First-principles data

1. Cl + Ba system (two neutral atoms in free space), head-on impact, CM-frame energies, lowest electronic state obtained: scalar-relativistic Hartree-Fock (remark: not checked against measurements) distance of closest approach (at 1 eV) 2.028 Å, distance of closest approach (at 3 eV) 1.944 Å, distance of closest approach (at 10 eV) 1.752 Å, distance of closest approach (at 30 eV) 1.491 Å, distance of closest approach (at 100 eV) 1.167 Å, distance of closest approach (at 300 eV) 0.866 Å
2. InGaZnO4 (amorphous), In atom (bonded to 5 O; to 6 O without the defect; 2.32 Å from the defect) at an O vacancy (charge 0; the missing O was bonded to 3 In and 1 Ga; nearest metals Ga at 1.8 Å, In at 2.0 Å, In at 2.3 Å, In at 2.6 Å and Ga at 3.6 Å): HSE06 on r2SCAN geometries (remark: such values missed their lab check, which had only other elements; a learned potential made the glass; it may ionize in a larger cell) quadrupole coupling C_Q of ¹¹⁵In 271 MHz
3. CCCC(ads) → CCC(ads) + C(ads) on mixed-terminated (Al/Ir) IrAl(110): rev-vdW-DF2 (remark: this method missed its lab check) activation barrier from the adsorbed reactant 2.41 eV
4. ferroelectric orthorhombic ZrO2, zirconium-site sodium (Na(Zr)): DFT-HSE06 (remark: this charge state isn't settled) distance from the Na atom to its nearest neighbour, O (charge +1) 2.17 Å, displacement of the Na atom from the lattice site (charge +1) 0.34 Å, distance from the Na atom to its nearest neighbour, O (charge 0) 2.08 Å, displacement of the Na atom from the lattice site (charge 0) 0.30 Å, distance from the Na atom to its nearest neighbour, O (charge -1) 2.08 Å, displacement of the Na atom from the lattice site (charge -1) 0.24 Å